{"compound": "Pd4SnTe", "space_group": "Cmcm", "method": "r²SCAN", "unscreened Drude plasma energy [eV]": 3.43, "minimum Drude plasma frequency over polarization directions [eV]": 3.23, "lowest plasmon frequency [eV]": 12.92, "plasmonic quality factor −ε1/ε2 at 633 nm": 0.40, "αs (opaque sample) [%]": 38, "visible light transmission (VLT) through a 10 nm film [%]": 31}